compound	space group	system	method	remark	result
InGaZnO4 in the amorphous state	-	O atom (neighbours Zn at 1.89 Å (which has 4 O), Zn at 1.90 Å (4 O), In at 2.08 Å (5 O); 3.85 Å from the defect) at an O vacancy holding one H (charge -1; as H on metal; the missing O was bonded to 3 In and 1 Ga; nearest metals Ga at 2.0 Å, Ga at 2.2 Å, In at 2.3 Å, In at 2.3 Å and In at 2.9 Å)	LAK ΔSCF on r²SCAN geometries	not checked against measurements; a learned potential made the glass; metals trap two of the electrons, and in HSE06 such forms are almost never as stable as charge +1; includes a lasting rearrangement of the glass; without the cell's charged background, about 0.2 eV higher per unit of positive charge	O 1s core-level binding energy shift relative to the O average in the defect-free film -0.37 eV
In2O3 in the amorphous state	-	O atom (neighbours In at 2.14 Å (which has 5 O), In at 2.16 Å (5 O), In at 2.18 Å (6 O), In at 2.24 Å (5 O)), defect-free, quenched sample 1	HSE06 ΔSCF on r²SCAN geometries	not checked against measurements; a learned potential made the glass	O 1s core-level binding energy shift relative to the O average in the defect-free film 0.35 eV
HfZrO4	Pc	vacancy of O next to interstitial H, polar orthorhombic phase, Hf and Zr in alternate (001) planes, charge -3, on the O site with 2 Zr at 2.04 to 2.16 Å and 1 Hf at 2.13 Å, atom: O with 2 Hf at 2.05 to 2.14 Å and 2 Zr at 2.05 to 2.85 Å, 4.0 Å from the defect	PBEsol ΔSCF on r²SCAN geometries	such values missed their lab check	O 1s binding energy shift with respect to the corresponding site in the pristine bulk -0.76 eV; O 1s XPS chemical shift vs. the mean of all oxygen sites in the defect-free crystal -0.54 eV
amorphous oxide of In and Zn in the atomic ratio 1:3	-	O atom (neighbours Zn at 1.92 Å (which has 4 O), In at 2.09 Å (6 O), In at 2.15 Å (5 O)), defect-free, quenched sample 1	LAK ΔSCF on r²SCAN geometries	not checked against measurements; a learned potential made the glass	O 1s core-level binding energy shift relative to the O average in the defect-free film -0.66 eV
amorphous Al2O3 on amorphous InGa3Zn2O8	-	O atom (bonded to 3 Al at 1.74 to 1.99 Å; 2.5 Å from the defect's centre; 5.3 Å into the amorphous Al2O3 from the interface) at an O vacancy (charge +2; 5.2 Å into the amorphous Al2O3 from the interface) in a stack	r²SCAN ΔSCF on HSE06 geometries	atoms' shifts narrowly missed their lab check; one small model of the interface	change in the same atom's O 1s binding energy on introducing the defect 0.96 eV
alpha-quartz SiO2	P3221	Sc on Si's site, charge -1, atom: O with 1 Si at 1.58 Å and 1 Sc at 1.95 Å, 1.9 Å from the defect	PBEsol ΔSCF on r²SCAN geometries	such values missed their lab check	E_B(O 1s) − E_B(O 1s, perfect crystal) -2.72 eV
bare Ir(111)	-	O atom (bonded to Mo, and to Ir of the surface) of intact adsorbed MoOCl4, coverage 0.98 per nm²	PBEsol ΔSCF on r²SCAN+rVV10 geometries	not checked against measurements; partly dissociated, with a bond stretched by over 18%; at best metastable, as a reacted form is lower	O 1s XPS chemical shift referenced to O bonded to Mo in the free MoOCl4 molecule after addition of the adsorbate-free surface's work function -3.10 eV
bare rutile TiO2(110)	-	O atom (in ClMoO2; bonded to Mo, and to Ti of the surface) of the adsorbed product of the step MoO2Cl2 → MoO2Cl* + Cl*, coverage 0.87 per nm²	r²SCAN ΔSCF on r²SCAN+rVV10 geometries	not checked against measurements; the product may have lower forms	chemical shift ΔE_b of the oxygen 1s binding energy relative to oxygen bonded to molybdenum in MoO2Cl2 vapour -2.13 eV; initial-state O 1s chemical shift referenced to Mo-bonded O in the free MoO2Cl2 molecule -0.20 eV; final-state component ΔE_final of the O 1s shift from O bonded to Mo in MoO2Cl2 gas -1.93 eV
amorphous In-Ga-Zn oxide (In:Ga:Zn = 1:1:4)	-	O atom (neighbours Ga at 1.84 Å (which has 4 O), Zn at 1.91 Å (4 O), Zn at 1.94 Å (4 O)), defect-free, quenched sample 4	HSE06 ΔSCF on r²SCAN geometries	not checked against measurements; a learned potential made the glass	O 1s core-level binding energy shift relative to the O average in the defect-free film -0.22 eV
amorphous HfO2/amorphous SiO2 heterostructure	-	O atom (bonded to 1 H at 0.97 Å, 1 Si at 1.71 Å and 1 Hf at 2.21 Å; bonded to the added H; 0.9 Å into the amorphous SiO2 from the interface) at interstitial H (charge +1; 1.7 Å into the amorphous SiO2 from the interface) in a stack	PBEsol ΔSCF on HSE06 geometries	atoms' shifts narrowly missed their lab check; one small model of the interface; includes this model's interface dipole	O 1s core-level shift with respect to the mean binding energy in the interior of a-HfO2 without the defect 3.27 eV; initial-state part of ΔE_B(O 1s) w.r.t. the mean E_B of interior sites in amorphous HfO2 with the defect absent 1.86 eV; final-state relaxation component of the oxygen 1s photoemission shift from the average line inside the amorphous HfO2 before the defect is introduced 1.41 eV
GaN(0001) with an overlayer of Al2SiO5	-	O atom (bonded to 2 Al at 1.82 to 1.83 Å and 1 Ga at 1.90 Å; 0.9 Å into the amorphous Al2SiO5 from the interface at the Ga face (0001) of GaN) in a stack	HSE06 ΔSCF	atoms' shifts narrowly missed their lab check; one small model of the interface	O 1s core-level shift with respect to the mean binding energy in the a-Al2SiO5 interior -0.43 eV
Mo(110)-(2×1)-O (θ = 1/2, 3-fold hollow sites)	-	O atom (bonded to Ru) of intact adsorbed RuO4, coverage 0.89 per nm²	PBEsol ΔSCF on r²SCAN+rVV10 geometries	not checked against measurements; partly dissociated, with a bond stretched by over 18%; at best metastable, as a reacted form is lower; a bond of the surface opens	O 1s XPS chemical shift referenced to O bonded to Ru in the free RuO4 molecule after addition of the adsorbate-free surface's work function -3.65 eV
amorphous HfO2/amorphous Al2O3 heterostructure	-	O atom (bonded to 3 Al at 1.73 to 1.89 Å; 1.8 Å from the defect's centre; 3.1 Å into the amorphous Al2O3 from the interface) at an O vacancy (charge +2; 1.9 Å into the amorphous Al2O3 from the interface) in a stack	HSE06 ΔSCF	atoms' shifts narrowly missed their lab check; one small model of the interface; includes a wider rearrangement of the stack; the band offset between the layers probably has the wrong sign	O 1s core-level shift with respect to the mean binding energy in the interior of a-HfO2 without the defect 1.46 eV
TiN(001)/a-HfO2/TiN(001) (+5.2 O/nm²)	-	O atom (bonded to 3 Hf at 2.08 to 2.21 Å; 2.0 Å from the defect's centre; 5.0 Å into the amorphous HfO2 from the electrode's outer plane) at an O vacancy (4.2 Å into the amorphous HfO2 from the electrode's outer plane) in a stack	LAK ΔSCF on r²SCAN geometries	atoms' shifts narrowly missed their lab check; one small model of the interface; the stack has a lower, rebuilt form; includes a wider rearrangement of the stack	change in the same atom's O 1s binding energy on introducing the defect -0.09 eV
amorphous multicomponent oxide with In, Ga and Zn cations in a mole ratio of 1:3:2	-	O atom (neighbours Ga at 1.87 Å (which has 4 O), Ga at 1.92 Å (3 O), In at 2.09 Å (5 O); 2.3 Å from the defect) at an O vacancy (charge 0; the missing O was bonded to 1 In, 1 Ga and 1 Zn; nearest metals Ga at 1.4 Å, Zn at 1.6 Å, In at 2.4 Å, Ga at 3.1 Å and In at 3.4 Å)	r²SCAN ΔSCF	not checked against measurements; a learned potential made the glass	O 1s core-level binding energy shift relative to the O average in the defect-free film -0.11 eV
amorphous HfO2 between Pt(111) electrodes	-	O atom (bonded to 4 Hf at 2.12 to 2.25 Å; 5.2 Å into the amorphous HfO2 from the electrode's outer plane) in a stack	LAK ΔSCF on r²SCAN geometries	atoms' shifts narrowly missed their lab check; one small model of the interface; the stack has a lower, rebuilt form; the shift's zero is unsure by a few tenths of an eV	E_B − ⟨E_B⟩ for O 1s (average taken in amorphous HfO2, 3–5.5 Å from the metal) -0.32 eV
amorphous In-Ga oxide (In:Ga = 1:2)	-	O atom (of a hydroxyl; neighbours Ga at 1.87 Å (which has 4 O), In at 2.17 Å (6 O); H at 1.016 Å; 1.02 Å from the defect) at interstitial H (charge +1; as a hydroxyl; nearest metals Ga at 2.3 Å, In at 2.5 Å, Ga at 2.7 Å, Ga at 2.8 Å and In at 3.1 Å)	HSE06 ΔSCF on r²SCAN geometries	a learned potential made the glass; without the cell's charged background, about 0.2 eV higher per unit of positive charge	O 1s core-level binding energy shift relative to the O average in the defect-free film 1.17 eV
pristine cobalt (0001) substrate	-	O atom (bonded to C; one of 3 alike) of intact adsorbed Mo(CO)6, coverage 1.19 per nm²	PBEsol ΔSCF on r²SCAN+rVV10 geometries	not checked against measurements; at best metastable, as a reacted form is lower; a charge-transfer final state, so the main line may lie higher	O 1s binding energy plus the adsorbate-free surface's work function, minus the 1s binding energy of O bonded to C in gaseous hexacarbonylmolybdenum -2.27 eV
La-doped HfO2/SiO2 on Si(001)	-	O atom (bonded to 1 Si at 1.63 Å, 1 Hf at 2.22 Å and 1 La at 2.63 Å; 0.4 Å into the amorphous SiO2 from the SiO2/HfO2 interface nearest the channel's lower face) in a stack	PBEsol ΔSCF on HSE06 geometries	atoms' shifts narrowly missed their lab check; one small model of the interface	O 1s CLS (ref. mean BE inside a-SiO2 on the upper channel surface) -1.12 eV; initial-state term of the O 1s XPS chemical shift, measured from the mean peak position within the amorphous SiO2 layer on the upper channel surface -0.47 eV; screening contribution to the O 1s binding-energy shift, referenced to the average inside the amorphous SiO2 on top of the channel -0.65 eV
bare TiN (100) substrate	-	O atom (in C5H2F5O2; bonded to C, and to Ti of the surface; accepting an H bond from O) of reacted hexafluoroacetylacetone (enol) (split into C5H2F5O2 (on Ti) and F (on Ti)), coverage 0.86 per nm²	PBEsol ΔSCF on r²SCAN+rVV10 geometries	not checked against measurements; other products may be lower	core-level O 1s binding-energy shift (relative to O bonded to C in gaseous Hhfac, after adding the adsorbate-free surface's work function) -4.02 eV
amorphous oxide of In and Zn in the atomic ratio 1:1	-	O atom (neighbours Zn at 1.97 Å (which has 4 O), Zn at 2.04 Å (4 O), In at 2.09 Å (5 O), In at 2.18 Å (6 O); 2.69 Å from the defect) at an O vacancy holding one H (charge +1; as H on metal; the missing O was bonded to 2 In and 1 Zn; nearest metals In at 2.0 Å, Zn at 2.1 Å, In at 2.2 Å, In at 3.1 Å and Zn at 3.7 Å)	LAK ΔSCF on r²SCAN geometries	not checked against measurements; a learned potential made the glass; without the cell's charged background, about 0.2 eV higher per unit of positive charge	O 1s core-level binding energy shift relative to the O average in the defect-free film -0.18 eV
amorphous Ga2O3	-	O atom (neighbours Ga at 1.87 Å (which has 4 O), Ga at 1.89 Å (4 O), Ga at 1.90 Å (5 O); 2.65 Å from the defect) at an O vacancy (charge 0; the missing O was bonded to 3 Ga; nearest metals Ga at 1.5 Å, Ga at 1.6 Å, Ga at 2.5 Å, Ga at 3.3 Å and Ga at 3.3 Å)	LAK ΔSCF on r²SCAN geometries	not checked against measurements; a learned potential made the glass	O 1s core-level binding energy shift relative to the O average in the defect-free film 0.55 eV
amorphous In-Ga-Zn oxide (In:Ga:Zn = 3:1:1)	-	O atom (neighbours Ga at 1.86 Å (which has 4 O), In at 2.14 Å (6 O), In at 2.19 Å (6 O), In at 2.39 Å (4 O); 3.27 Å from the defect) at an O vacancy holding one H (charge -1; as H on metal; the missing O was bonded to 2 In and 2 Zn; nearest metals Zn at 2.0 Å, In at 2.3 Å, In at 2.4 Å, Ga at 2.5 Å and Zn at 2.6 Å)	HSE06 ΔSCF on r²SCAN geometries	not checked against measurements; a learned potential made the glass; it may ionize in a larger cell; metals trap two of the electrons, and in HSE06 such forms are almost never as stable as charge +1; without the cell's charged background, about 0.2 eV higher per unit of positive charge	O 1s core-level binding energy shift relative to the O average in the defect-free film 0.32 eV
clean, distorted cubic TaN(100) surface	-	O atom (in CHO2; bonded to C, and to Ta of the surface; one of 2 alike) of reacted HCOOH (split into CHO2 (on Ta) and H (on N)), coverage 0.65 per nm²	RPBE ΔSCF on r²SCAN+rVV10 geometries	not checked against measurements; the thin slab distorts; the surface is metastable, as it has a lower form; the slab is probably too thin, so it may be 0.4 eV off; other products may be lower	O 1s XPS chemical shift referenced to O bonded to C in the free HCOOH molecule after addition of the adsorbate-free surface's work function -3.13 eV
SiO2 on Si(001) (model 2)	-	O atom (bonded to 2 Si at 1.62 Å with an angle of 171°; 2.2 Å from the defect's centre; 2.0 Å into the amorphous SiO2 from the interface) at an O vacancy (charge 0; 1.4 Å into the amorphous SiO2 from the interface) in a stack	PBEsol ΔSCF on HSE06 geometries	atoms' shifts narrowly missed their lab check; one small model of the interface	O 1s core-level shift with respect to the mean binding energy in the interior of a-SiO2 without the defect -0.43 eV; initial-state part of ΔE_B(O 1s) w.r.t. the mean E_B of interior sites in amorphous SiO2 with the defect absent 0.11 eV; final-state relaxation component of the oxygen 1s photoemission shift from the average line inside the amorphous SiO2 before the defect is introduced -0.54 eV
amorphous oxide of In and Zn in the atomic ratio 1:5	-	O atom (neighbours Zn at 2.03 Å (which has 4 O), In at 2.15 Å (5 O), In at 2.21 Å (5 O), In at 2.28 Å (6 O); 2.7 Å from the defect) at an O vacancy (charge 0; the missing O was bonded to 1 In and 3 Zn; nearest metals Zn at 1.7 Å, Zn at 1.8 Å, Zn at 2.1 Å, In at 2.2 Å and Zn at 2.9 Å)	LAK ΔSCF on r²SCAN geometries	not checked against measurements; a learned potential made the glass; it may ionize in a larger cell	O 1s core-level binding energy shift relative to the O average in the defect-free film 0.13 eV
hydroxylated wurtzite ZnO(0001) surface with 5.6 OH per nm² in bridge sites	-	O atom (in C2H5O3Zn; bonded to H and O; accepting an H bond from O, donating an H bond to O) of the adsorbed product of the step O-ZnEt* + O3 → O-Zn(CH2CH2-OOOH)* (earlier: ZnEt2 binds at O-H and loses Et as C2H6), coverage 0.92 per nm²	PBEsol ΔSCF on r²SCAN+rVV10 geometries	not checked against measurements; the slab has an unscreened polarization field; the product may have lower forms; less sure, as electrons probably drifted into a level that the hole pulls down	ΔBE(O 1s) vs. O bonded to O in O3(g) -5.93 eV
C	Fd-3m	Al on C's site next to O on C's site, charge +1, atom: O with 3 C at 1.62 Å and 1 Al at 1.75 Å, part of the defect	PBEsol ΔSCF on r²SCAN geometries	such values missed their lab check; less sure, as charge may have moved towards the hole	ΔE_B(O 1s) relative to O_i (q = 0) 3.53 eV
amorphous In-Zn oxide (In:Zn = 1:2)	-	O atom (of a hydroxyl; neighbours In at 2.11 Å (which has 4 O), In at 2.18 Å (6 O); H at 0.992 Å; 0.99 Å from the defect) at an O vacancy holding two H (charge +2; as one H on metal and a hydroxyl; the missing O was bonded to 2 In and 2 Zn; nearest metals Zn at 1.9 Å, In at 2.0 Å, In at 2.3 Å, Zn at 3.0 Å and Zn at 3.5 Å)	LAK ΔSCF on r²SCAN geometries	a learned potential made the glass; without the cell's charged background, about 0.2 eV higher per unit of positive charge	O 1s core-level binding energy shift relative to the O average in the defect-free film 1.26 eV
HfO2 on Si(001)	-	O atom (bonded to 3 Hf at 2.10 to 2.14 Å; 3.4 Å from the defect's centre; 2.3 Å into the amorphous HfO2 from the interface) at a Si dangling bond (backed by three Si) with P in place of the Si (charge 0; 0.5 Å into the Si from the interface) in a stack	r²SCAN ΔSCF on HSE06 geometries	atoms' shifts narrowly missed their lab check; one small model of the interface	change in the same atom's O 1s binding energy on introducing the defect -0.01 eV
Al2O3 layer on the (001) surface of germanium	-	O atom (bonded to 4 Al at 1.82 to 1.96 Å; 2.7 Å into the amorphous Al2O3 from the interface) in a stack	r²SCAN ΔSCF on HSE06 geometries	atoms' shifts narrowly missed their lab check; one small model of the interface	O 1s core-level shift with respect to the mean binding energy in the a-Al2O3 interior 0.70 eV
A-La2O3	-	substitutional carbon impurity at the lanthanum site, charge +1, on the O site with 4 La at 2.37 to 2.45 Å, atom: O with 5 La at 2.42 to 2.87 Å, 3.5 Å from the defect	r²SCAN ΔSCF	such values missed their lab check	O 1s binding energy shift with respect to the corresponding site in the pristine bulk -0.10 eV; O 1s XPS chemical shift vs. the mean of all oxygen sites in the defect-free crystal -0.36 eV; initial-state contribution to the O 1s core-level shift relative to the same site in the perfect crystal -0.18 eV; ΔE_B(O 1s) due to final-state effects (vs. the same site in the pristine host) 0.08 eV